DFT results

At the PET-OMAD-S (machine-learned potential) level, ZrTaMoWSi8 in P2 shows an enthalpy of formation of -0.50 eV per atom.
According to MACE-MPA-0+D3(BJ) (machine-learned potential), a neutral Te vacancy in In2Ga2Se3Te in P3m1 (32-atom cell, from the pure elements) has a formation energy of 1.24 eV.